First-principles data

formula & case & method & remark & log₁₀ of the surface reaction rate constant k (s⁻¹) from the adsorbed state at 25 °C & log₁₀ of the surface reaction rate constant k (s⁻¹) from the adsorbed state at 250 °C & log₁₀ of the surface reaction rate constant k (s⁻¹) from the adsorbed state at 600 °C \\
\hline
low quartz SiO2(10-10) with 7.6 vicinal silanols per square nanometre & etch step (*O)2SiF2 + HF(g) + HF(g) → (*O)SiF3 + *OH + HF(g) (HF breaking the Si-O back bond, with a second HF as the proton's relay; once the site has reacted with 1 HF), in-plane cell area of 1.31 nm² & transition-state theory on RPBE//r²SCAN+rVV10 & r2SCAN+rVV10 missed its lab check on barriers; a higher saddle may lie on the way & -33.1 & -14.4 & -4.4 \\